With DD-PBE0 on HSE06 geometries, we obtain for a Mn dopant on a Ga site (Mn_Ga) in GaInO4Zn (space group P2/m, monoclinic) (Ga and Zn ordered in rows, charge +1, spin 3/2, about Cs symmetry, nucleus: Zn with 4 O at 1.96 to 2.04 Å, 3.36 Å from the atom with the most spin, mean of 2 alike) (remark: the isotropic part lacks core polarization) an isotropic part of the zinc-67 hyperfine coupling of 2.87 MHz and an axial component (A∥ − A_iso)/2 of the ⁶⁷Zn hyperfine tensor of 0.24 MHz. With transition-state theory on rev-vdW-DF2//r2SCAN+rVV10, we obtain for tricarbonyl(trimethylenemethane)ruthenium adsorbed on a full inhibitor layer of trimethoxy(propyl)silane (bound by Si(nPr)(OMe)3 + H* → SiC5H13O2* + CH4O; 2.8 per nm²), less one molecule per cell, on amorphous SiO2 film surface with an areal OH density of 4.1/nm² (1.45 nm² slab cell, gas phase at 10 Pa) (remark: not checked against measurements; one patch of a glass that a learned potential made; the slab has a lower form; with estimated vibrations) a log10 of the equilibrium fractional coverage by the intact molecule at 250 °C, ignoring reactions of -7.0.